Calculated properties

When Ir replacing Al (Ir_{Al}) in α-Al2O3 (space group R-3c, No. 167) (charge +1, spin 1/2, about C3 symmetry, nucleus: O with 3 Al at 1.88 to 2.07 Å and 1 Ir at 1.99 Å, 1.99 Å from the atom with the most spin, mean of 3 alike) is calculated with r2SCAN on HSE06 geometries, the quadrupolar coupling constant χ of oxygen-17 is -4.08 MHz and the Voronoi spin population of the atom is 0.034 electrons.
When an interstitial H atom adjacent to Ti replacing Hf (H_{i}–Ti_{Hf}) in ordered Hf0.5Zr0.5O2 (space group Pc, No. 7) (polar orthorhombic phase, Hf and Zr in alternate (001) planes, charge -2, spin 1/2, about C1 symmetry, nucleus: O with 1 Ti at 2.05 Å, 2 Zr at 2.06 to 2.09 Å and 1 H at 2.32 Å, 2.05 Å from the atom with the most spin) is calculated with r2SCAN on HSE06 geometries, the quadrupolar coupling constant χ of oxygen-17 is 1.23 MHz and the Voronoi spin population of the atom is -0.007 electrons.
When Si on Hf's site next to Ti on Hf's site in HfSiO4 (space group I41/amd) (charge +1, spin 1/2, about C1 symmetry, nucleus: O with 1 Si at 1.64 Å and 2 Hf at 2.14 to 2.24 Å, 2.54 Å from the atom with the most spin) is calculated with r2SCAN on HSE06 geometries (remark: the sign means little, as η is near 1), the quadrupolar coupling constant χ of oxygen-17 is -1.99 MHz.
We ran r2SCAN on HSE06 geometries on Pt on Ti's site in tetragonal SrTiO3 (space group I4/mcm) (charge -1, spin 1/2, about C1 symmetry, nucleus: O with 1 Ti at 1.79 Å, 1 Pt at 2.17 Å and 3 Sr at 2.54 to 2.77 Å, 2.17 Å from the atom with the most spin) (remark: some of the distortion may be the host's own) and found that its quadrupolar coupling constant χ of oxygen-17 is -2.87 MHz and its Voronoi spin population of the atom is 0.111 electrons.
When Si replacing In adjacent to Mo replacing In (Si_{In}–Mo_{In}) in cubic In2O3 (charge +2, spin 1, on the In site with 6 O at a mean 2.19 Å and the In site with 6 O at a mean 2.19 Å, about C1 symmetry, nucleus: O with 1 Mo at 1.92 Å and 2 In at 2.14 to 2.17 Å, 1.92 Å from the atom with the most spin) is calculated with r2SCAN on HSE06 geometries, the quadrupolar coupling constant χ of oxygen-17 is 4.59 MHz and the Voronoi spin population of the atom is 0.059 electrons.
When a vacant O site adjacent to W replacing Hf (Va_{O}–W_{Hf}) in monoclinic HfO2 (charge +2, spin 1, on the O site with 3 Hf at a mean 2.08 Å, about C1 symmetry, nucleus: O with 1 W at 1.93 Å and 2 Hf at 2.12 to 2.22 Å, 1.93 Å from the atom with the most spin) is calculated with r2SCAN on HSE06 geometries, the quadrupolar coupling constant χ of oxygen-17 is 2.84 MHz and the Voronoi spin population of the atom is 0.058 electrons.
When Nb replacing Zr adjacent to Cl replacing O (Nb_{Zr}–Cl_{O}) in monoclinic ZrO2 (charge 0, spin 1, on the O site with 3 Zr at a mean 2.09 Å, about C1 symmetry, nucleus: O with 3 Zr at 2.14 to 2.29 Å and 1 Nb at 2.23 Å, 2.23 Å from the atom with the most spin) is calculated with r2SCAN on HSE06 geometries, the quadrupolar coupling constant χ of oxygen-17 is -1.53 MHz and the Voronoi spin population of the atom is 0.053 electrons.
When a native O interstitial adjacent to Zr replacing La (O_{i}–Zr_{La}) in hexagonal La2O3 (charge +2, spin 1/2, about C1 symmetry, nucleus: O with 1 O at 1.33 Å, 1 Zr at 2.33 Å and 3 La at 2.57 to 2.97 Å, part of the defect and with the most spin) is calculated with r2SCAN on HSE06 geometries (remark: the sign means little, as η is near 1), the quadrupolar coupling constant χ of oxygen-17 is 13.6 MHz.